DFT results

optB88-vdW//rev-vdW-DF2 run on CH2C adsorbed on the (110) facet of Al3Ta with Al as the terminating layer (remark: the same calculation in rev-vdW-DF2 missed its lab check) finished: formation energy (reference species: CH4(g), H2(g)) = 2.46 eV
r2SCAN run on hexagonal WC (P-6m2), V_W–H complex (remark: not checked against measurements) finished: base-10 logarithm of the number of vacancies per host atom needed to bind half of the hydrogen atoms at 100 °C = -13.4, base-10 logarithm of the number of vacancies per host atom needed to bind half of the hydrogen atoms at 400 °C = -7.9, base-10 logarithm of the number of vacancies per host atom needed to bind half of the hydrogen atoms at 800 °C = -5.3
r2SCAN+rVV10 run on slab model of the tetragonal ZrO2 (001) surface (P42/nmc, free-standing, 6 cation layers), indexed on a 3.6 × 3.6 × 5.2 Å cell, with 4 H2O taken up on each face per 26 Å² cell (remark: this method missed its lab check; it may have no barrier to the lower form; only metastable) finished: surface energy (mean of both faces, relative to the crystal and free H2O at 0 K) = -0.92 J m⁻², E_ads per H2O on the clean slab (negative if exothermic) = -1.034 eV
scalar-relativistic CCSD(T) run on isolated neutral Ba–Pt atom pair, lowest electronic state found, relative to the separate atoms (remark: not checked against measurements; less sure, as one determinant describes the pair poorly) finished: E_int at R = 0.8 Å = 889.7 eV
PBEsol run on Cu, Y at a substitutional site (remark: this method missed its lab check) finished: hydrostatic strain-induced shift in formation energy at ΔV/V = -1.5% = 250 meV, hydrostatic strain-induced shift in formation energy at ΔV/V = +1.5% = -242 meV, formation energy relative to the unstrained crystal at -2% biaxial strain in the (111) plane = 416 meV, formation energy relative to the unstrained crystal at +2% biaxial strain in the (111) plane = -423 meV, ΔE^f (σ ∥ [100], ε = -1%) = 26 meV, ΔE^f (σ ∥ [100], ε = +1%) = -30 meV
r2SCAN run on amorphous In-Zn mixed oxide with a molar In-to-Zn ratio of 1:1, Zn atom (bonded to 4 O; 2.76 Å from the defect) at interstitial H (charge -1; as H on metal; nearest metals In at 2.0 Å, In at 2.0 Å, Zn at 2.8 Å, In at 2.9 Å and In at 3.8 Å) (remark: not checked against measurements; a learned potential made the glass; usually not the lowest form at this charge; without the cell's charged background, about 0.2 eV higher per unit of positive charge; with the core hole its sign may differ) finished: ΔEB(Zn 1s, initial state) with respect to the pristine-film Zn average = 0.19 eV, Zn 1s binding energy shift without final-state effects, relative to the same atom in the absence of the defect = -0.08 eV
r2SCAN+rVV10 run on H-covered Ge(111), neutral Sn atom on Ge's site, 1.25 nm² cell (remark: this method missed its lab check) finished: segregation energy from the eighth atomic layer to the top atomic layer (negative if favourable) = 0.08 eV, segregation energy from the eighth atomic layer to the second atomic layer (negative if favourable) = -0.03 eV, segregation energy from the eighth atomic layer to the third atomic layer (negative if favourable) = -0.04 eV, segregation energy from the eighth atomic layer to the fourth atomic layer (negative if favourable) = -0.01 eV
PBEsol on r2SCAN geometries run on cubic TiC (Fm-3m), vacancy-assisted Pt migration, on C's site, paired with a vacancy of C, rich limits set by the pure elements or spontaneous vacancies, ignoring other compounds (remark: the same calculation in r2SCAN missed its lab check; diffusion in real samples may be far faster) finished: Ti-rich activation energy for diffusion via equilibrium vacancies = 2.40 eV, C-rich activation energy for diffusion via equilibrium vacancies = 3.07 eV
r2SCAN+rVV10 run on Pt 2-atom cluster on the bare (001) face of tetragonal W2N (β-Mo2N-type), lowest form found, unreacted with the surface (remark: this method missed its lab check; rests on an intact structure that is metastable against reacting with the surface; the slab's magnetism may be an artefact; the surface is metastable, as it has a lower form) finished: island binding energy per atom with respect to well-separated adatoms (> 0 if bound) = -0.67 eV, detachment energy of one atom to an isolated adatom = -1.33 eV, energy per atom relative to the bulk metal = 0.19 eV, average binding energy per atom of the supported cluster, free-atom reference (positive = bound) = 5.92 eV
harmonic transition-state theory on r2SCAN+rVV10//rev-vdW-DF2 run on *CH3NCH + *O → *CH3NC + *OH on Mo(111) (remark: the same calculation in rev-vdW-DF2 missed its lab check on barriers) finished: 200 °C forward rate constant per site at unit coverages, log10(k/s⁻¹) = 4.5, 300 °C forward rate constant per site at unit coverages, log10(k/s⁻¹) = 5.9, 400 °C forward rate constant per site at unit coverages, log10(k/s⁻¹) = 6.9, common logarithm of the rate constant of the back reaction in s⁻¹ per site, at 300 °C and unit coverages = 7.8
RPBE//rev-vdW-DF2 run on decomposition of surface-bound CH3OH to surface-bound CH2OH and hydrogen adatom on Ir(111) (remark: not checked against measurements) finished: reaction energy with each species adsorbed separately = -0.01 eV
B2GP-PLYP-D3(BJ)//ωB97X-D3(BJ) run on reaction CBrI2(g) + e⁻ → CI2⁺(g) + Br(g) + 2e⁻ (remark: not checked against measurements) finished: thermochemical onset at 0 K = 10.52 eV
r2SCAN run on a-In–Ga–Zn–O with cation ratio In:Ga:Zn = 2:2:1, O atom (bonded to 3 In and 1 Ga; 2.52 Å from the defect) at interstitial H (charge +1; as a hydroxyl; nearest metals In at 2.5 Å, In at 2.7 Å, In at 2.7 Å, In at 2.7 Å and Zn at 2.7 Å) (remark: not checked against measurements; a learned potential made the glass; includes a lasting rearrangement of the glass; without the cell's charged background, about 0.2 eV higher per unit of positive charge; with the core hole its sign may differ) finished: ΔEB(O 1s, initial state) with respect to the pristine-film O average = -0.40 eV, O 1s binding energy shift without final-state effects, relative to the same atom in the absence of the defect = -0.01 eV
r2SCAN run on amorphous InGaZnO4 of low density (4.75 g/cm³), O atom (bonded to 2 Ga and 1 Zn; 3.36 Å from the defect) at interstitial H (charge -1; as a hydroxyl; nearest metals Ga at 2.3 Å, Zn at 2.4 Å, In at 2.6 Å, Zn at 2.9 Å and In at 3.0 Å) (remark: not checked against measurements; a learned potential made the glass; metals trap two of the electrons, and in HSE06 such forms are almost never as stable as charge +1; without the cell's charged background, about 0.2 eV higher per unit of positive charge; with the core hole its sign may differ) finished: ΔEB(O 1s, initial state) with respect to the pristine-film O average = 0.54 eV, O 1s binding energy shift without final-state effects, relative to the same atom in the absence of the defect = 0.01 eV
PBEsol run on Si substituting for Co at the coincidence interface of Si-terminated CoSi2(111) with Ta-terminated WC-type TaN(0001), one antisite atom per 0.86 nm², matched at 7:12 surface cells, rotated by 10.9°, TaN strained by -2.2% and -2.2% (remark: not checked against measurements; an idealized interface, with no sites tried inside the TaN) finished: segregation energy at the most stable site, relative to a substitutional site in bulk CoSi2 (negative = favorable segregation) = -0.54 eV
LAK on r2SCAN geometries run on amorphous In-Ga-Zn oxide (In:Ga:Zn = 5:1:6), O atom (bonded to 1 In and 3 Zn; 2.94 Å from the defect) at an O vacancy holding one H (charge -1; as H on metal; the missing O was bonded to 2 In and 2 Zn; nearest metals Zn at 1.8 Å, In at 2.0 Å, Zn at 2.3 Å, In at 2.7 Å and In at 3.7 Å) (remark: such values missed their lab check; a learned potential made the glass; it may ionize in a larger cell; metals trap two of the electrons, and in HSE06 such forms are almost never as stable as charge +1) finished: ¹⁷O quadrupole coupling constant (C_Q) = -1.91 MHz